First-principles data

Formula & Symmetry & System & Functional & Result \\
\hline
half-Heusler MgPtSb & F$\bar{4}$3m & (100) surface, terminated by half a plane of Pt over MgSb & r²SCAN & outer atoms move out from slab middle (Pt) -0.42 Å \\
Na$_4$Fe$_2$O$_5$ & P2$_1$/c & (10$\bar{2}$) surface, terminated by O over Na & r2SCAN+U & outer atoms move out from slab middle (O) -0.13 Å \\
Ti$_6$NbZn$_5$ & Cmmm & (010) surface, terminated by Ti$_2$Zn$_2$ over Ti$_2$NbZn & r²SCAN & outer atoms move out from slab middle (Ti) -0.14 Å \\
GdMoO4 & I41/amd & (100) surface, ending in O over GdMoO2 & r2SCAN+U & outer atoms move out from slab middle (O) -0.11 Å \\
CsCl-type TaW & - & (100) surface, terminated by half a plane of Ta over W & r²SCAN & outer atoms move out from slab middle (Ta) -0.25 Å \\
KCu$_4$S$_3$ & P4/mmm & (102) surface, terminated by Cu over Cu and S & r²SCAN & outer atoms move out from slab middle (Cu) -0.68 Å \\
Ruddlesden-Popper Ca$_4$Ti$_3$O$_{10}$ & - & (100) surface, terminated by 3 O over 2 O & r²SCAN & outer atoms move out from slab middle (O) -0.20 Å \\
Fe2O2(TeO3) & P21/c & (001) surface, ending in O over O and Fe & r2SCAN+U & outer atoms move out from slab middle (O) -0.05 Å \\
TlAgSe & Pnma & (001) surface, terminated by Tl over Se & r²SCAN & outer atoms move out from slab middle (Tl) -0.32 Å \\
Y3Pd & Pnma & (100) surface, ending in 2 Y over Pd & r²SCAN & outer atoms move out from slab middle (Y) -0.26 Å \\
Y$_2$Mg$_{17}$ & R$\bar{3}$m & (10$\bar{1}$1) surface, terminated by half a plane of Mg over 2 Mg, Y, 2 Mg, Mg and Mg & r²SCAN & outer atoms move out from slab middle (Mg) -0.04 Å \\
Mg$_4$Ag$_2$In$_5$ & P2/m & (100) surface, terminated by half a plane of In over In and Mg & r²SCAN & outer atoms move out from slab middle (In) 0.18 Å \\
InGaN$_2$ & I$\bar{4}$2d & (110) surface, terminated by N over InGa & r²SCAN & outer atoms move out from slab middle (N) 0.02 Å \\
YPd2Ga3 & P6/mmm & (0001) surface, ending in half a plane of Ga over YPd2 & r²SCAN & outer atoms move out from slab middle (Ga) -0.21 Å \\
CaAuIn & Pnma & (100) surface, ending in Ca over In & r²SCAN & outer atoms move out from slab middle (Ca) -0.30 Å \\
MoCoP & Pnma & (001) surface, terminated by Mo over P & r²SCAN & outer atoms move out from slab middle (Mo) -0.17 Å \\